Computed values

[r²SCAN] V0.25Ti0.75N [Fm-3m], random alloy: energy of mixing = -9.9 meV per atom, Ω (regular solution model) = -0.105 eV per shared site, ρ_calc = 5.55 g/cc, relative excess volume V^E/V_Vegard = 0.4 %
[HSE] HfGeO4 [I41/a], Nb_Hf: ZPL for capture of a valence-band hole (initial charge state 0) = 3.35 eV, relaxation energy E_rel (hole capture, initial charge 0) = 0.87 eV, average phonon energy ⟨ħω⟩ for hole trapping at a defect of charge 0 = 73 meV, lower limit on the Huang–Rhys factor for hole capture by a center of charge 0 = 11.9, classical NMP hole-capture barrier (initial charge state 0) = 1.75 eV, emission peak energy for radiative hole capture in charge state 0 = 2.47 eV
[r²SCAN] LaPd5 [P6/mmm], (10-11) surface, ending in half a plane of Pd over Pd and Pd: work function = 4.4 eV
[r²SCAN] RbCd(CO3)F(0001) surface [P-6m2], RbF termination above CdCO3, from the bulk band edges: IP = 4.2 eV
[DD-RSH-CAM] ilmenite-type MgGeO3 [R-3], Sb on Ge's site: (+/−) defect level above the top of the valence band = 6.54 eV, (+/−) defect level below the bottom of the conduction band = 1.14 eV
[r²SCAN] V0.5Nb0.5B [Cmcm], random alloy: ΔHf = -0.8 eV atom⁻¹
[r²SCAN] Ir0.5Ru0.5O2 [P42/mnm], random solid solution: average magnitude of the local Ir spin moment (atomic spheres) = 0.13 μ_B, average magnitude of the local Ru spin moment (atomic spheres) = 0.54 μ_B
[r²SCAN] D019 MoIr3, Ir_Mo + Mo_Ir antisite pair, charge: 0: defect formation energy E_form of a closely spaced antisite pair = 1.34 eV
[r²SCAN with HSE06 band edges] SrCrO4 [I41/a], Vac_Cr: N_unpaired (q = +3) = 1, N_unpaired (q = +2) = 0.00, N_unpaired (q = +1) = 1, N_unpaired (q = 0) = 0.00, N_unpaired (q = -1) = 1, N_unpaired (q = -2) = 0.00
[r²SCAN] Ba4GaO(101) surface [P21/m], Ba termination above Ba and Ga: directionally averaged tensile surface stress = 0.5 N/m
[r²SCAN] BiHP4O12(010) surface [P-1], H (out of HO) termination above O, O, P, O (out of HO) and PO, from the bulk band edges: IP = 8.4 eV
[r²SCAN+U] Fe2P2O7 [P-1], neutral Vac_O, 1a site (0, 0, 0), O-rich conditions: formation energy = 4.2 eV
[r²SCAN+rVV10] NiPS [Pbcn]: calculated monolayer energy gap = 1.16 eV, calculated Eg,dir (monolayer) = 1.19 eV
[r²SCAN] U2Ir2Sn(201) surface [P4/mbm], Ir termination above U: surface relaxation Δz of the outer Ir atoms (relative to the slab center, outward positive) = -0.39 angstrom
[r²SCAN with HSE06 band edges] Ag2MgSnS4 [I-4], F_S, growth conditions giving the lowest defect formation energy: formation energy in the +1 charge state with the Fermi level at the valence band maximum = 0.67 eV, formation energy in the -1 charge state with the Fermi level at the valence band maximum = 3.40 eV
[r²SCAN+rVV10] Ca3MgTe4(001) surface [P4/mmm], MgTe termination above CaTe, from the bulk band edges: IP = 5.5 eV
[HSE] Gd5Y3O12(011) surface [I212121], GdO2 termination above Y2O2, from the bulk band edges: electron affinity = 0.5 eV
[r²SCAN] ScGe2 [Cmcm], neutral Vac_Ge, 4c site (0, 0.75, 0.25), under Ge-rich conditions: defect formation energy (no ionic relaxation) = 1.16 eV, change in net magnetic moment = 0.0 μ_B
[r²SCAN+rVV10] CsErSiS4(001) surface [P212121], Cs termination above S, from the bulk band edges (remark: 4f levels left out): IP = 3.9 eV
[r²SCAN] ZrCoSi [Pnma], Co_Si + Si_Co antisite pair, charge: 0: defect formation energy E_form of a closely spaced antisite pair = 2.44 eV
[r²SCAN] half-Heusler HfRhSb(110) surface, HfRhSb termination above HfRhSb, from the bulk band edges: electron affinity = 3.0 eV
[r²SCAN+U] CrVO4-type FePO4: P–O nearest-neighbor distance = 1.52 angstrom, Fe–O nearest-neighbor distance = 1.92 angstrom
[r²SCAN with HSE06 band edges] GeSi3O8 [P3221], N_O, 6c site (0.06, 0.85, 0.56) (remark: further charges may be stable): N_unpaired (q = 0) = 1, N_unpaired (q = -1) = 0.00
[r²SCAN+rVV10] Y4IrTe2Se(100) surface [P2/m], a half layer of TeSe termination above Y: work function = 4.7 eV